Computed values

Formula, System, Theory, Remark, log10 of the forward rate constant in s⁻¹ at 200 °C, log10 of the forward rate constant in s⁻¹ at 300 °C, log10 of the forward rate constant in s⁻¹ at 400 °C, "log₁₀(k_−1/s⁻¹), reverse step, per site with θ = 1 for each reacting adsorbate, T = 300 °C", "log10 of the reactive sticking coefficient at 300 °C, neglecting site blocking by the layer"
CH4 dissociation to CH3 + H on Ru(10-15) with 7.4 preadsorbed CH3 per nm², simulation cell of 1.35 nm² in the surface plane, harmonic transition-state theory on r²SCAN+rVV10//rev-vdW-DF2, the same calculation in rev-vdW-DF2 missed its lab check on clean surfaces' barriers, 1.4, 3.0, 4.1, 8.8, -8.3